- bare In0.5Ga0.5As(110), surface Ga atom (bonded to 3 As, and to As of the adsorbate; 0.6 Å below the adsorbate-free surface's top heavy atom) beside intact adsorbed AsH3, coverage 0.69 per nm²: r2SCAN+rVV10 (remark: the alloy is an ordered stand-in) d_min(Ga–As) 2.45 Å, largest bond length d(Ga–As) 2.46 Å, substrate–adsorbate bond distance d(Ga–As) 2.64 Å